Calculated properties

hexagonal La2O3 (space group P-3m1), F on O's site next to a vacancy of O, charge -3, spin 1, on the O site with 6 La at a mean 2.73 Å and the O site with 4 La at a mean 2.39 Å, about C1 symmetry, nucleus: La with 5 O at 2.36 to 3.12 Å and 1 F at 2.94 Å, 3.84 Å from the atom with the most spin / HSE06 (remark: hardly checked against measurements for such a metal; the ground state is unsure; the orbital term is left out, and may be large; the isotropic part lacks core polarization) / eigenvalue of the ¹³⁹La hyperfine interaction tensor with the smallest absolute value 42.4 MHz / intermediate-magnitude principal value of the ¹³⁹La hyperfine tensor 54.4 MHz / largest-magnitude principal value of the HFC tensor A(¹³⁹La) 69.0 MHz